monoclinic Sc$_4$AlInN$_6$ (#6) by HSE06+D3(BJ)-ATM => calculated band gap 2.00 eV
cubic Cs$_2$PbGeI$_6$ (#225), +3% (001) biaxial strain, out-of-plane dimension fixed by PET-OMat-S (machine-learned potential) => energy relative to the unstrained cell 10.46 meV/atom, mean in-plane stress, positive in tension 1.068 GPa
monoclinic Si$_2$GeO$_6$ (#5), +1% [010] uniaxial strain by DFT-PBE => mean electron mass 0.55 m_e
ZrTi2N3 (Immm), +0.5% biaxial strain in the (010) plane by DFT-PBE => lattice constant a 3.108 Å, lattice constant b 4.381 Å, lattice constant c 9.333 Å, density 5.984 g/cm³, mean distance to the nearest neighbour 2.144 Å, shortest distance from Zr to its first shell of neighbours 2.190 Å